DFT results

[HSE06] Sr4SnP(101) surface in P4/mmm, no. 123, 13.1 Å film: work function = 2.00 eV
[r2SCAN] Mg2NbPd3(101) surface in P4/mmm, no. 123, 11.3 Å film: work function = 3.96 eV
[LDA] NaLiMnI2Br2 in C2, no. 5 (remark: doubtful: it includes the strain energy of another functional's geometry): formation energy = -1.15 eV atom⁻¹
[r2SCAN] Ga2Al3As5 in Cm, no. 8: hole eff. mass (directional harmonic avg.) = 0.212 mₑ